Simulation summary

Within r2SCAN, Ba10La2Cu3O6N6 (space group Immm) is found to have a ρ$_{calc}$ of 6.02 g cm⁻³, an E$_{compound}$ − E$_{competing}$ phases of 33 meV/atom, an E$_{coh}$ per atom of 4.81 eV/atom and a density of states at the Fermi level of 0.22 per eV per atom. Within r2SCAN, Ti$_{15}$Ga$_{5}$Sn$_{4}$ (space group #63) is found to have a ρ$_{calc}$ of 6.07 g cm⁻³ and an E$_{compound}$ − E$_{competing}$ phases of 30 meV/atom. LiYTe$_{2}$ (space group #166) was studied in r2SCAN, where its ρ$_{calc}$ equals 5.03 g cm⁻³, its E$_{compound}$ − E$_{competing}$ phases equals -28 meV/atom and its E$_{coh}$ per atom equals 4.10 eV/atom. Within r2SCAN+rVV10, BeInAl2AsSe4 (space group P1) is found to have a ρ$_{calc}$ of 4.45 g cm⁻³, an E$_{compound}$ − E$_{competing}$ phases of 32 meV/atom and an E$_{coh}$ per atom of 3.92 eV/atom.